Calculated properties

the surface reaction SiH₂Cl_ads → SiHCl_ads + H_ads on single-crystal Mo(110) was studied in harmonic transition-state theory on r²SCAN+rVV10//rev-vdW-DF2 (remark: the same calculation in rev-vdW-DF2 missed its lab check on barriers), where its log10 of the forward rate constant in s⁻¹ at 200 °C equals 11.6, its log10 of the forward rate constant in s⁻¹ at 300 °C equals 11.8, its log10 of the forward rate constant in s⁻¹ at 400 °C equals 12.0 and its log₁₀(k_−1/s⁻¹), reverse step, per site with θ = 1 for each reacting adsorbate, T = 300 °C equals 7.9.